DFT results

Compound	System	Functional	Remark	O 1s core ionization energy (relative to the vacuum level of the surface with no adsorbate, calibrated using one experimental peak) [eV]	ΔBE(O 1s) vs. the substrate peak [eV]	O 1s BE shift from the substrate line (initial-state part only) [eV]	Final-state contribution to the O 1s core-level shift relative to the substrate peak [eV]
dried amorphous SiO₂ substrate with exposed, strained silicon sites and 1.4 × 10¹⁴ free OH groups per cm²	O atom (in C7H5CoO2; bonded to C; accepting an H bond from O) of reacted CoCp(CO)2 (inserted into a surface Si-O bond), adsorption density 0.69 nm⁻²	r2SCAN ΔSCF on r2SCAN+rVV10 geometries	its lab check passed, but had no case like this; one small patch, and a learned potential made the glass; the surface is metastable, as it has a lower form; other products may be lower	539.56	1.39	2.09	-0.70